DFT results

Task: estimate the HSE06 (on a learned potential's structures, which DFT didn't relax again where its forces were small, with any size correction from that potential's own relaxations, and in HSE06's lattice) result for CaO₃Zr in R3c (ion: Cu, by: interstitial, directions: 1).
Answer: HSE06 migration barrier of interstitial Cu along the lowest-energy path 0.869 eV